praseodymium cobalt germanide PrCo2Ge2 (space group I4/mmm) by r2SCAN -> elastic constant (C11) 209 GPa, elastic constant (C12) 48.6 GPa, elastic constant (C13) 79.6 GPa, elastic constant (C33) 167 GPa, elastic constant (C44) 81.7 GPa, elastic constant (C66) 72.5 GPa